crystal	space group	case	lab value	functional	remark	result
Pd	-	(001)-oriented surface, t_film = 11.6 Å	Pd (fcc, Fm-3m): mean surface energy = 2.1 J/m²	optB88-vdW	doubtful: it includes the strain energy of another functional's geometry	surface energy γ 1.74 J m-2
ThCr2Si2-type BaRu₂As₂	I4/mmm, no. 139	(101)-oriented surface, t_film = 7.9 Å	-	DFT-PBE	-	mean nearest-neighbour distance 2.621 Å; extent of the slab's atomic coordinates along the surface normal 6.751 Å; minimum atomic pair distance r_min 2.395 Å
ZrP₂S₆	P4₂/m, no. 84	-	-	DFT-PBE	-	calculated E_gap 1.54 eV
LaCu₂Si₂	I4/mmm, no. 139	-	-	DFT-r2SCAN	-	electronic density of states near the Fermi level (within about 0.2 eV) 0.267 states/eV per atom
FeCo5	P-6m2	(11-20) surface, 6.1 Å film	-	MACE-MPA-0 (machine-learned potential)	-	surface energy γ 2.51 J m-2
LiAg₂Al	Fm-3m, no. 225	neutral Al-site vacancy (V_Al), 32-atom supercell	-	DFT-r2SCAN	doubtful	electronic density of states near the Fermi level (within about 0.4 eV) 0.259 states/eV per atom
Ge₇C	P-3m1, no. 164	neutral Ge self-interstitial (Geᵢ), Ge-rich case, periodic cell with 48 atoms	-	DFT (LDA)	doubtful: it includes the strain energy of another functional's geometry	energy of formation -0.66 eV
PtS2	-	sheet	-	DFT-PBE	-	ionization energy 6.36 eV
MnMoN₂	P6₃/mmc, no. 194	-	-	DFT (LDA)	-	electronic density of states near the Fermi level (within about 0.2 eV) 0.474 states/eV per atom; maximum site-projected spin moment 1.812 Bohr magnetons
AgIn₂	-	thin (101)-oriented layer, around 9 angstroms thick, outermost indium swapped out for magnesium	-	PBE+D3(BJ)	-	work function Φ 3.66 eV
Mg₃ZnO₄	Cmmm, no. 65	neutral Mg on the Zn site (Mg_Zn), -1% biaxial strain in the (001) plane (cubic {110}), 32-atom supercell, referenced to the pure elements	-	SevenNet-l3i5 (machine-learned potential)	-	energy of formation -2.83 eV
Ti₂NbN₃	I4/mmm, no. 139	(001)-oriented surface, t_film = 19.2 Å	-	DFT-r2SCAN	-	surface energy γ 1.53 J m-2
ZrPtSi	Pnma, no. 62	(010)-oriented surface, t_film = 7.8 Å	-	revPBE	doubtful: it includes the strain energy of another functional's geometry	surface energy γ 2.11 J m-2
NaBiH6	R-3	-	-	DFT-PBE	-	electronic density of states near the Fermi level (within about 0.4 eV) 0.071 states/eV per atom
TiNi₂Al₃	P-3m1, no. 164	(10-10)-oriented surface, t_film = 7.2 Å	-	PET-OMat-S (machine-learned potential)	-	surface energy γ 1.32 J m-2
Hf2Ti3NbN6	C2/m	-	-	DFT-r2SCAN	-	electronic density of states near the Fermi level (within about 0.4 eV) 0.405 states/eV per atom
TiTaNbC₃	Cm, no. 8	biaxially strained by +0.75% in the (10-10) plane	-	DFT-r2SCAN	-	electronic density of states near the Fermi level (within about 0.4 eV) 0.305 states/eV per atom
stannite-type Cu₂ZnGeSe₄	-	Hg atom occupying a Cu lattice site (Hg_Cu), substituted fraction x = 1/8	-	PET-OMat-S (machine-learned potential)	-	substitution energy E_sub 0.73 eV
Al₂PSb	P3m1, no. 156	(11-20)-oriented surface, t_film = 6.1 Å	-	DFT-PBEsol	-	ionization energy 5.09 eV
Ti₂PtPdSi₂	Pmn2₁, no. 31	(100)-oriented surface, t_film = 3.8 Å	-	RPBE	doubtful: it includes the strain energy of another functional's geometry	surface energy γ 1.75 J m-2
In₂AsSb	P3m1, no. 156	-	-	MACE-MPA-0 (machine-learned potential)	-	cell volume per atom 32.9 Å³/atom
HfNb₂CN₂	P-3m1, no. 164	(10-10)-oriented surface, t_film = 5.5 Å	-	vdW-DF-C09	-	work function Φ 3.95 eV
CoCu₃Sn₄	P-3m1, no. 164	(10-10)-oriented surface, t_film = 7.0 Å	-	DFT-PBEsol	-	mean nearest-neighbour distance 2.535 Å; extent of the slab's atomic coordinates along the surface normal 5.479 Å; minimum atomic pair distance r_min 2.487 Å
Al₄PAs₃	Cm, no. 8	(010)-oriented surface, t_film = 6.0 Å	-	DFT-PBE	-	mean nearest-neighbour distance 2.415 Å; extent of the slab's atomic coordinates along the surface normal 4.518 Å; minimum atomic pair distance r_min 2.340 Å
orthorhombic NiGe	Pnma, no. 62	(100)-oriented surface, t_film = 5.3 Å	-	DFT (LDA)	-	electronic density of states near the Fermi level (within about 0.2 eV) 0.527 states/eV per atom
Al₄Te₂SeS	-	As atom occupying a S lattice site (As_S) in a sheet, substituted fraction x = 1/4	-	DFT-PBEsol	doubtful	ionization energy 5.12 eV
α-cristobalite GeO₂	-	neutral Ge-site vacancy (V_Ge), 24-atom supercell	-	DFT-PBEsol	-	cell spin magnetic moment 4 Bohr magnetons
LaSi₂NbO₈	I-4m2, no. 119	(100)-oriented surface, t_film = 6.9 Å	-	HSE06@PBE	-	calculated lowest direct band-gap energy E_dir 4.688 eV
TaWS₃Te	P3m1, no. 156	-	-	PBE+D3(BJ)	-	electronic density of states near the Fermi level (within about 0.4 eV) 0.393 states/eV per atom; polycrystalline shear modulus in the Voigt-Reuss-Hill approximation 36.62 GPa; Young's modulus (Voigt–Reuss–Hill average) 91.44 GPa; C11 200.1 GPa; C12 46.21 GPa; C13 11.29 GPa
GeSi₄C	Imm2, no. 44	(010)-oriented surface, t_film = 3.7 Å	-	revPBE	-	work function Φ 4.53 eV
zinc-blende BP	F-43m	(110) surface, 8.0 Å film	-	DFT-r2SCAN	-	EA 5.08 eV
Sr₂CaF₆	P-3m1, no. 164	-	-	PET-MAD-S 1.6+D3(BJ) (machine-learned potential)	without LO-TO splitting	maximum zone-center phonon frequency (no LO-TO splitting) 378 cm-1